First-principles data

We ran MACE-MPA-0 (machine-learned potential) on Pt6ZrSi6 (P6/mmm, no. 191) and found that its E_f is -0.4 eV per atom. When Al2LuLaO6 (Imm2, no. 44) is calculated with LDA, the E_f is -3.8 eV per atom. We ran PBEsol on β-K2SO4-type barium orthosilicate (3 GPa) and found that its electron band mass is 0.67 m0. When cubic aluminum phosphide is calculated with HSE06, the calculated bandgap energy is 2.4 eV. Experimentally, it has a band gap of 2.43 eV (zinc blende, 298 K). When 3R-indium monoselenide is calculated with PBE+D3(BJ), the arithmetic mean of the Voigt and Reuss shear moduli is 14.88 GPa, the VRH Young's modulus is 37.72 GPa, the elastic stiffness constant C11 is 63.83 GPa, the elastic stiffness constant C12 is 20.43 GPa and the elastic stiffness constant C13 is 13.53 GPa. When ordered W0.5Mo0.5O3 (Pmm2, no. 25) (-4.5% (001) biaxial strain) is calculated with AM05, the calculated bandgap energy is 0.2 eV. We ran PBE on Hg2SeTe (P3m1) and found that its E_f is -0.2 eV per atom. We ran PBE on Zr3GeO8 (I-42m, no. 121) ([100] axis strained uniaxially by +0.5%) and found that its calculated bandgap energy is 4.0 eV.